Formula & Space group & Functional & Mean atoms-in-molecules (AIM) basin volume for Co [Å^3] & Mean atoms-in-molecules (AIM) basin volume for C [Å^3] & Mean atoms-in-molecules (AIM) basin volume for O [Å^3] & Mean atoms-in-molecules (AIM) basin volume for N [Å^3] & Mean atoms-in-molecules (AIM) basin volume for H [Å^3] \\
\hline
C14H12CoN4O5 & No. 12 & r2SCAN+rVV10 & 9.0 & 9.9 & 15.3 & 12.9 & 5.1 \\